DFT results

- CdZnGa4O8 (space group C2/m): PBE (remark: doubtful) hole eff. mass (directional harmonic avg.) 1.665 m_e
- AgAlSSe (space group Cc), +1.5% biaxial strain in the (010) plane, other dimensions held: PBE hole eff. mass (directional harmonic avg.) 0.501 m_e, strain-induced change in total energy 3.954 meV atom⁻¹, mean biaxial stress (tension positive) 1.812 GPa
- Sn7Si5 (space group C2): PBE (remark: doubtful: the gap is so narrow that the bands may be inverted) hole eff. mass (directional harmonic avg.) 0.057 m_e
- Cd3Mg3S5Se (space group P3m1): PBEsol hole eff. mass (directional harmonic avg.) 0.487 m_e